Simulation summary

Hf2TiO5 in P1 by r2SCAN+U → maximum magnetic moment on an individual atom 1.09 μ_B, saturation magnetization 0.00 T
orthorhombic Fe2GeN4Zn in Pmn21 by r2SCAN meta-GGA → maximum magnetic moment on an individual atom 3.40 μ_B, saturation magnetization 0.00 T, energy of the lowest non-ferromagnetic order relative to the ferromagnetic state -520 meV per magnetic atom
CuFeVO5 in Pnma by r2SCAN meta-GGA → maximum magnetic moment on an individual atom 3.65 μ_B, saturation magnetization 0.00 T, energy of the lowest non-ferromagnetic order relative to the ferromagnetic state -98 meV per magnetic atom
rhombohedral strontium iron vanadium oxide (SrFe4V2O12) in R-3 by r2SCAN+U → maximum magnetic moment on an individual atom 3.90 μ_B, saturation magnetization 0.00 T, energy of the lowest non-ferromagnetic order relative to the ferromagnetic state -130 meV per magnetic atom
tetragonal intermetallic Nb5Fe3 in P4/mmm by r2SCAN meta-GGA → maximum magnetic moment on an individual atom 2.09 μ_B, saturation magnetization 0.31 T, absolute spin polarisation at the Fermi level 16 %, energy of the lowest non-ferromagnetic order relative to the ferromagnetic state 17.7 meV per magnetic atom
Ac4Mn3PdO12 in R-3 by r2SCAN+U → maximum magnetic moment on an individual atom 3.70 μ_B, saturation magnetization 0.00 T, energy of the lowest non-ferromagnetic order relative to the ferromagnetic state -26 meV per magnetic atom
Cr2SiBi in C2/m by r2SCAN+rVV10 → maximum magnetic moment on an individual atom 2.97 μ_B, saturation magnetization 0.00 T, absolute spin polarisation at the Fermi level 3 %
CrS in P63/mmc by r2SCAN meta-GGA → maximum magnetic moment on an individual atom 3.34 μ_B, saturation magnetization 0.00 T, absolute spin polarisation at the Fermi level 0.00 %, energy of the lowest non-ferromagnetic order relative to the ferromagnetic state -85 meV per magnetic atom [measured: CrS (C2/c): ordered moment = 3.4 μB (for Cr, 77 K)]
triclinic copper mercury tin oxide (Cu2Hg2SnO5) in P1 by r2SCAN+rVV10 → maximum magnetic moment on an individual atom 0.60 μ_B, saturation magnetization 0.00 T, absolute spin polarisation at the Fermi level 0.00 %
GaMoO4 in P21/c by r2SCAN+U (remark: the magnetic order is undecided) → maximum magnetic moment on an individual atom 0.59 μ_B
Mg4Ni2TcO8 in Pmmn by r2SCAN+U → maximum magnetic moment on an individual atom 1.71 μ_B, saturation magnetization 0.00 T, energy of the lowest non-ferromagnetic order relative to the ferromagnetic state -30 meV per magnetic atom
rhombohedral chromium titanium nitride (CrTiN2) in R-3m by DFT (PBEsol) → maximum magnetic moment on an individual atom 1.89 μ_B, saturation magnetization 0.67 T, absolute spin polarisation at the Fermi level 55 %, energy of the lowest non-ferromagnetic order relative to the ferromagnetic state 45 meV per magnetic atom
monoclinic yttrium manganese phosphide (Y2Mn3P4) in C2/m by r2SCAN+rVV10 → maximum magnetic moment on an individual atom 3.77 μ_B, saturation magnetization 0.00 T, absolute spin polarisation at the Fermi level 0.00 %, energy of the lowest non-ferromagnetic order relative to the ferromagnetic state -244 meV per magnetic atom
tetragonal nickel palladium phosphide (NiPd5P) in P4/mmm by r2SCAN meta-GGA → maximum magnetic moment on an individual atom 1.36 μ_B, saturation magnetization 0.00 T, absolute spin polarisation at the Fermi level 0.00 %, energy of the lowest non-ferromagnetic order relative to the ferromagnetic state -22 meV per magnetic atom
orthorhombic lanthanum ytterbium telluride (La2Yb2Te5) in Pnma by r2SCAN+rVV10 (remark: the magnetic order is undecided) → maximum magnetic moment on an individual atom 0.11 μ_B, saturation magnetization 0.00 T, absolute spin polarisation at the Fermi level 42 %
cubic titanium chromium ruthenium silicide (TiCrRuSi) in F-43m by r2SCAN meta-GGA → maximum magnetic moment on an individual atom 2.10 μ_B, saturation magnetization 0.44 T, absolute spin polarisation at the Fermi level 100 %, energy of the lowest non-ferromagnetic order relative to the ferromagnetic state 20 meV per magnetic atom